one-shot HSE06 on r2SCAN+rVV10 orbitals and geometries run on freestanding Hf0.5Zr0.5O2 membrane with (100) faces and 8 cation layers, derived from the polar oIII polymorph (Pca2_1), polar axis c, Hf and Zr in alternate planes, bare (remark: this method missed its lab check; the k-mesh can miss a band edge) finished: ionization energy from the bulk VBM at the positive polar surface = 8.50 eV, ionization energy (IE) from the bulk VBM at the face with negative polarization charge = 8.80 eV
one-shot HSE06 on r2SCAN+rVV10 orbitals and geometries run on a free-standing (100) film of 6 cation layers cut from monoclinic (P21/c) HfO2, with 2 HCl taken up on each face per 27 Å² cell (remark: this method missed its lab check; sensitive to the arrangement of H; the k-mesh can miss a band edge) finished: IP (bulk VBM, average of both sides) = 9.36 eV
r2SCAN+rVV10 run on a free-standing (001) film of 2 cation layers cut from tetragonal (P42/nmc) ZrO2, indexed on a 3.6 × 3.6 × 5.2 Å cell, bare (remark: the same calculation in HSE06 missed its lab check; the k-mesh can miss a band edge) finished: IP (bulk VBM, average of both sides) = 7.46 eV